DFT results

At the r2SCAN+rVV10 level, tetrakis(dimethylamido)hafnium adsorbed on a full inhibitor layer of 1,2,4-triazole (bound by triazole + OH* → C2H2N3* + H2O; 4.2 per nm²) on amorphous HfO2 surface with an OH density of 6.7 nm⁻² (1.19 nm² cell) (remark: one patch of a glass that a learned potential made) shows a nearest-neighbour distance from the molecule's Hf to inhibitor N of 2.44 Å, a z-position of the precursor Hf relative to the top heavy atom of the undisturbed layer of 1.5 Å and a Bader net charge of the adsorbate of 0.02 e.